Crystal & Symmetry & System & Theory & Remark & Result & measured \\
\hline
V$_2$CGe MAX phase & - & at a pressure of 6 GPa & r2SCAN & - & relative change in volume ΔV/V$_0$ -2.815 % & - \\
Ti$_3$Mg$_5$ & I4/mmm & - & vdW-DF2 & - & volume 20 A^3/atom & - \\
Ir2CuZn & P4mm & - & vdW-DF2 & - & bulk modulus B$_0$ 141 GPa & - \\
ordered ZnSe$_{0.125}$Te$_{0.875}$ & P3m1 & -2% isotropic strain within the (10-10) plane & DD-r2SCANH & - & calculated E$_g$ 1.9 eV & - \\
Ba2GaSi3 & Pmm2 & - & PET-OMAD-S (machine-learned potential) & - & ΔE$_f$ -0.4 eV atom⁻¹ & - \\
V$_4$MoSc & F-43m & - & PBEsol & - & ΔE$_f$ 0.1 eV atom⁻¹ & - \\
Sc$_2$BaAs$_2$ & I4/mmm & - & optB86b-vdW & - & calculated E$_g$ 0.0 eV & - \\
Al2Sc3N5 & C2/m & - & r2SCAN & - & ΔE$_f$ -1.8 eV atom⁻¹ & - \\
germanium disulfide (GeS$_2$) & I-42d & at a pressure of 6 GPa & GW (G₀W₀@PBE) & - & calculated E$_g$ 3.0 eV & GeS2 (amorphous, glass) at ambient pressure: optical gap 3.2 eV (approximate) \\
Sc4PSe3 & Pm-3m & - & HSE06 & - & volume 20 A^3/atom & - \\
rock-salt strontium oxide & - & - & RPA@r2SCAN & - & ΔE$_f$ -3.0 eV atom⁻¹ & formation enthalpy -590.4 kJ/mol (298 K) \\
Cd$_2$Au$_3$ & I4/mmm & constrained to the Au$_3$Ag$_2$ lattice & PBEsol & without LO-TO splitting & highest phonon wavenumber at q = 0 (without LO–TO splitting) 163 cm^-1 & - \\
InCu$_2$ & Cmcm & at a pressure of 8 GPa & HSE06 & - & volume 14 A^3/atom & - \\
Ni$_2$VSi$_2$ & I4/mmm & - & r2SCAN & - & volume 12 A^3/atom & - \\
NiSrBa$_2$O$_4$ & C2/c & - & SOGGA & - & ΔE$_f$ -2.2 eV atom⁻¹ & - \\
Al$_2$In$_3$PAs$_4$ & R3m & - & GFN1-xTB (tight binding) & without LO-TO splitting & highest phonon wavenumber at q = 0 (without LO–TO splitting) 347 cm^-1 & - \\
In2Te5 & I4/m & - & LDA & - & Θ$_D$ (elastic) 171.8 K & - \\
Be$_3$MgSe$_4$ & P6$_3$mc & - & PBEsol & - & calculated E$_g$ 3.1 eV & - \\
SnGeP2 & I-42d & - & SCAN & - & calculated E$_g$ 0.0 eV & - \\
Pb$_4$MgS$_5$ & R3m & - & LDA & - & volume 30 A^3/atom & - \\
GeSnS$_2$Te$_2$ & P3m1 & - & r2SCAN+D3(BJ) & - & DOS within ~0.2 eV of E$_F$ 0.322 states/eV per atom & - \\
SnHfPb$_2$O$_6$ & R3 & - & MACE-MPA-0 (machine-learned potential) & doubtful: it relaxed to a cell whose proportions differ from the given one's by over 8% & ΔE$_f$ -2.1 eV atom⁻¹ & - \\
NiFeP & P4/nmm & - & SevenNet-l3i5 (machine-learned potential) & - & shear modulus (VRH average) 54.01 GPa; E$_{Hill}$ 148.0 GPa; C11 247.2 GPa; C12 165.7 GPa; C13 125.7 GPa; C33 397.6 GPa & - \\
PtSeTe & P-3m1 & -1.5% uniaxial strain along [1-100] & rVV10 & - & volume 24 A^3/atom & - \\